crystal	space group	case	theory	⁶⁹Ga quadrupole coupling constant [MHz]	electric field gradient asymmetry parameter	net spin within the atom's Voronoi cell [electrons]	integrated s spin density inside the atomic PAW sphere [electrons]	N_p↑ − N_p↓ in the atom's PAW sphere [electrons]	d-orbital spin population in the atom's PAW sphere [electrons]
wurtzite gallium(III) nitride	No. 186	Li–Fe defect pair (Li_i–Fe_Ga), charge 0, spin 2, about Cs symmetry, nucleus: Ga with 4 N at 1.91 to 1.97 Å, 3.19 Å from the atom with the most spin	HSE06 hybrid DFT	-7.61	0.34	0.007	0.002	0.003	0.002